{"formula": "PrAuSb2", "sg": "P4/nmm, No. 129", "xc": "r²SCAN+rVV10", "Drude plasma frequency [eV]": 4.74, "√⟨v_F²⟩ [×10⁵ m/s]": 8.75, "electrical resistivity times electron MFP [×10⁻¹⁶ Ω m²]": 22.1, "ω_p,min [eV]": 2.11, "Drude plasma energy (maximum over directions) [eV]": 5.61, "product of resistivity and electron mean free path along the most favourable axis [×10⁻¹⁶ Ω m²]": 16.5}